polar orthorhombic (Pca21) Hf0.5Zr0.5O2 with Mg on 3.12% of the cation sites and compensating vacancies on 1.56% of the O sites, (001) film at 0% biaxial strain, one quasi-random Zr16Hf15MgO63 cell, uniform polarization reversal with the polar and spacer layers swapping roles; r2SCAN+rVV10; volume per cation site (at the transition state) 33.48 Å³; computed band gap (at the transition state) 4.48 eV
Ru (space group P63/mmc), free-standing 0.64 nm thick (0001) film, 3 atomic layers, with 7.9 N atoms/nm² adsorbed in an ordered layer on the top face; DFT (r2SCAN); height of N above the film's highest atom 1.07 Å; shortest distance from adsorbed N to Ru 1.89 Å
H-terminated Si(001)-(2×1) under −1.5% in-plane strain, reaction H* + H* → H2(g) (recombinative desorption; both atoms leave one Si atom) with both atoms from the first of two neighbouring top atoms that aren't dimerised (SiH-H and SiH-H), A = 2.29 nm² per surface cell; r2SCAN+rVV10 (remark: this method missed its lab check on barriers; a higher saddle may lie on the way); activation barrier 2.13 eV; reverse barrier (from the adsorbed products) 0.48 eV
dissociative electron ionisation of an isolated HN₃ molecule into N₂⁺, neutral NH and 2 outgoing electrons, parent molecule: hydrazoic acid; ωB97M-V//ωB97X-D3(BJ) (remark: unsure, as CCSD(T) disagrees); thermochemical threshold energy at 0 K 16.57 eV
Cl at the Σ11 (113)[1-10] symmetric tilt grain boundary in fcc Ir, substituting on the most open Ir site, one solute atom per 0.86 nm²; DFT (r2SCAN) (remark: this method missed its lab check); segregation energy from a substitutional site in bulk Ir (negative if bound) -0.85 eV
SiO₂/strained-Si₀.₇₅Ge₀.₂₅(110) (in-plane lattice constant of Si), model's 2 Si atoms bonded to three Si and one H in the Si0.75Ge0.25 in a stack; PBEsol on HSE06 geometries (remark: atoms' shifts narrowly missed their lab check; one small model of the interface; the frozen core made Si's shifts 12% too large in test molecules); mean initial-state Si 2p binding-energy shift (relative to the mean line inside the Si0.75Ge0.25) -0.44 eV; lowest initial-state Si 2p binding-energy shift (relative to the mean line inside the Si0.75Ge0.25) -0.54 eV; highest initial-state Si 2p binding-energy shift (relative to the mean line inside the Si0.75Ge0.25) -0.35 eV
low quartz (silica), nearest-neighbor C_Si–Va_Si pair, charge -3, spin 1/2, about C1 symmetry, nucleus: C with 3 O at 1.20 to 1.35 Å, part of the defect, 6.07 Å from the atom with the most spin; r2SCAN on HSE06 geometries (remark: HSE06, which gave the structure, may spread the hole too far); net spin on the atom (in its Voronoi cell) 0.000 electrons
reaction H2* → 2 H* on Al/Sc-terminated Al3Sc(111) precovered with 13.8 N per nm², in-plane cell area 1.16 nm²; rev-vdW-DF2 (remark: this method missed its lab check on clean surfaces' barriers; the surface itself rearranges; the layer rearranges into a lower form than its reference; counts from the reactant's rearranged layer; the layer is metastable); activation barrier from the adsorbed reactant 0.73 eV; reverse activation barrier from the separately adsorbed products 2.23 eV
bare Cu(111) slab, HfCl4 adsorbed on a full inhibitor layer of 1,3-dimethylimidazol-2-ylidene (bound by IMe → C5H7N2* + ½ H2; 3.4 per nm²), less one molecule per cell,, A = 1.48 nm² per cell; r2SCAN+rVV10; shortest distance from the molecule's Hf to the surface's Cu 2.80 Å; height of the precursor's Hf above the undisturbed layer's top heavy atom -1.9 Å; net Bader charge of the adsorbed molecule -0.41 e
cubic boron nitride, Mo_B, under the most favourable growth conditions for the dopant, Δμ_Mo = 0 eV and Δμ_B = -1.54 eV relative to the elemental phases; r2SCAN with HSE06 band edges (remark: not converged with the cell's size; not checked against measurements); formation energy with Fermi level at valence band top (charge +1) 5.97 eV; formation energy with Fermi level at valence band top (charge 0) 9.99 eV; formation energy with Fermi level at valence band top (charge -1) 15.46 eV; formation energy with Fermi level at valence band top (charge -2) 22.25 eV; formation energy with Fermi level in mid gap 8.87 eV
reactant complex of the gas-phase ligand exchange RuCp2 + AlCl3 → RuCpCl + AlCpCl2, singlet spin state; PBE0-D3(BJ)//ωB97X-D3(BJ) (remark: not checked against measurements); enthalpy at 298 K relative to the separated reactants -66.3 kJ/mol
monoclinic (P21/c) ZrO2 with Si on 6.25% of the cation sites, clamped to the polar phase's (111) plane at 0% biaxial strain, in its own lowest orientation, one quasi-random Zr30Si2O64 cell; r2SCAN+rVV10 (remark: the monoclinic phase is strongly distorted); effective coordination number of Si 4.0; mean bond length of Si 1.666 Å; effective coordination number of Zr 6.1; mean bond length of Zr 2.125 Å; effective coordination number of O 2.9; mean bond length of O 2.072 Å
monoclinic hafnium oxide, Si_Hf, spin magnetic moments of 1 and 0 μB in charge states +1 and 0, respectively; hybrid DFT (HSE06) (remark: such barriers missed their lab check, and real ones can be far lower); classical capture barrier from the configuration-coordinate curves (electron capture at charge +1) 1.30 eV
bare (101̄0) surface of GaN, ordered monolayer of the thiol C12H26S (R-SH → RS* + H*, R = dodecyl, H* on a surface anion), 2.43 × 10¹⁴ molecules/cm², 2 per cell; r2SCAN+rVV10 on rev-vdW-DF2 geometries (remark: this kind of calculation missed its lab check; such changes were mostly too negative); change in work function on coating (the step in the vacuum level, with no band bending) -0.30 eV
atomic H adsorbed on hydroxylated wurtzite ZnO(10-10), with 3.0 terminal OH, 3.0 bridging OH and 3.0 H2O per nm², adsorbate density 0.75 nm^-2; r2SCAN+rVV10 (remark: a self-trapped state could be lower; the gap nearly closes, so it's sensitive to the cell and method); net Bader charge on the adsorbate 0.61 e; vacuum level shift on adsorption -1.03 eV; magnitude of the adsorbate's Hirshfeld spin moment 0.00 μB
solid Mg2(dmamp)2(acac)2, crystalline molecular solid, P1̄ symmetry, primitive-cell Z = 1; r2SCAN+rVV10//rev-vdW-DF2 (remark: the same calculation in rev-vdW-DF2 missed its lab check on differences between like compounds; melting and decomposition are ignored); log10 of the vapor pressure in Pa (25 °C) -6.4; log10 of the vapor pressure in Pa (100 °C) -1.1; log10 of the vapor pressure in Pa (150 °C) 1.3; log10 of the vapor pressure in Pa (200 °C) 3.3; sublimation temperature at a vapor pressure of 1 Torr 442 K
interstitial hydrogen in a monoclinic HfO₂(001) stack between TaN(001) electrodes, in HfO₂ (monoclinic), d = 8.6 Å from the outer electrode plane at interface 1, 7.5x10^13 cm^-2; DFT (r2SCAN) (remark: one site in one model; only one void was searched; not checked against measurements); formation energy at the electrode's Fermi level (against H2 molecules) 0.12 eV
carbon-bridged OSG (SiCOH) with bridging CH₂:O = 1:3 (model Si₃₂C₁₆O₄₈H₃₂), reaction Si-O + NH3 → Si-NH2 + H-O of one molecule with one Si-O bond, state: pre-reaction complex, site: one bond selected for low TS energy, length: 1.62 Å, attacked Si neighbours: 4 O, leaving O neighbours: 2 Si, bond angle at leaving O: 162°; r2SCAN+rVV10 (remark: the glass is a bond-switching model); distance from the attacked Si to the leaving O 1.66 Å; distance from the attacked Si to the molecule's N 2.11 Å; distance from the molecule's N to the transferred H 1.02 Å; distance from the leaving O to the transferred H 2.59 Å
V_O near the a-Al₂O₃/a-InGaZnO₄ interface, distance to interface 2 = 2.0 Å, in a-Al₂O₃, Al coordination number 2; HISS (remark: one site in one model; one charge is only metastable; the same calculation in HSE06 missed its lab check); transition level above valence band of amorphous InGaZnO4 (+1/0) 3.57 eV
Lu₂Ni₂In intermetallic (space group P4/mbm), r²SCAN geometry; r2SCAN + spin-orbit coupling + Boltzmann transport with a constant mean free path (remark: the same calculation in r2SCAN missed its lab check); ordinary weak-field Hall coefficient at 295 K (negative if electron-like) (field along a) -1.17 ×10⁻¹⁰ m³/C; ordinary weak-field Hall coefficient at 295 K (negative if electron-like) (field along c) 1.53 ×10⁻¹⁰ m³/C; ordinary weak-field Hall coefficient at 295 K (negative if electron-like) (averaged over directions) -0.268 ×10⁻¹⁰ m³/C
β-Si₃N₄ (0001) with surface densities of 6.0 nm⁻² for NH₂ and 6.0 nm⁻² for NH, Hf atom (in C2H10HfN3; bonded to 3 N, and to 3 N of the surface) of the adsorbed product of the step N-Hf(NH2)(NMe2)2* + NH3 → N-Hf(NH2)2(NMe2)* + HNMe2 (earlier: Hf(NMe2)4 binds at N-H and loses NMe2 as HNMe2, then NH3 replaces the grafted group's NMe2 with NH2, releasing HNMe2), 0.67 nm⁻² coverage; PBEsol ΔSCF on r2SCAN+rVV10 geometries (remark: its lab check passed, but had no case like this; its calibration, in a metal, may not carry over; the product may have lower forms; less sure for a transition metal in a compound); core-level Hf 4f7/2 binding energy (from the vacuum level of the adsorbate-free surface, calibrated to one measured line) 18.88 eV
m-phase HfO₂ (P21/c) containing aluminum at 6.25% and phosphorus at 6.25% of all cations, 0 GPa, Hf₂₈Al₂P₂O₆₄ quasirandom supercell, single configuration; r2SCAN+rVV10; effective coordination number of O 3.0; mean bond length of O 2.028 Å
organosilicate glass (SiCOH) with CH3/Si = 1 (Si₂₂C₂₂O₃₃H₆₆ model), one HF molecule, at the minimum-energy site of one simulation cell, centre 2.61 Å from the closest atom of the guest-free glass, closest contact H···O = 1.70 Å; r2SCAN on r2SCAN+rVV10 geometries (remark: not checked against measurements; the glass is a bond-switching model); solution energy (from the free gas, negative if bound) -0.46 eV
bixbyite In2O3 (space group Ia-3), Al on In's site next to C on O's site, charge +2, on the In site with 6 O at 2.13 to 2.23 Å, atom: Al with 3 O at 1.77 to 1.78 Å, 1 C at 1.91 Å and 2 In at 2.85 to 2.87 Å, part of the defect; DFT (r2SCAN); Bader charge of Al (ground state) 2.41 e